the hcp Ti(0001) / Al-terminated θ-CuAl2(110) junction (listed from the bottom up, matched at 3:1 surface cells, strained by up to 3%, close-packed rows parallel) was studied in PBEsol + Landauer transport (remark: the same calculation in r2SCAN missed its lab check on sharp joins of pure metals; an idealized interface; a layer is distorted or partly rebuilt; may not be converged; its magnetic state is unsure), where its specific resistance equals 5.82 fΩ m² and its Landauer conductance per area equals 0.1423 ×10¹⁵ S/m².